r2SCAN predicts that the (112) surface of Zr8Ta3SbO26 (space group C2) has a surface energy of 1.63 J/m².

r2SCAN+rVV10 gives a (021)-oriented Ti3SeS5 surface (space group Pmn21) a surface energy of 0.35 J/m².

r2SCAN+U gives a (3-10)-oriented V6Ni4Bi2Ag3NaO24 surface (space group P-1) a surface energy of 0.59 J/m².

r2SCAN gives the (101) surface of Sr7Ca4W2Re2O24 (space group I41/a) (remark: may be polar) a surface energy of 0.81 J/m².

r2SCAN predicts that the (11-20) surface of Ba3Ir2O9 (space group P-6m2) has a surface energy of 0.65 J/m².

r2SCAN predicts that a (210)-oriented La2Si2O7 surface (space group Pnma) has a surface energy of 0.95 J/m².

r2SCAN gives a (0001)-oriented TaScB4 surface (space group P6/mmm) a surface energy of 3.37 J/m².

PBEsol gives the (001) surface of Ru2Be3Ge (space group P4/mmm) a surface energy of 1.91 J/m².

r2SCAN gives a (101)-oriented Mo2NH2 surface (space group Fdd2) (remark: perhaps lowered by a distortion) a surface energy of 0.26 J/m².

r2SCAN gives a (114)-oriented Co4Mn3Ge surface (space group I4/mmm) a surface energy of 2.23 J/m².

r2SCAN gives a (10-11)-oriented Pb2PtNi surface (space group P-3m1) (NM calculation) a surface energy of 0.96 J/m².

r2SCAN gives a (01-14)-oriented GaZn2O2N surface (space group P3m1) a surface energy of 1.48 J/m².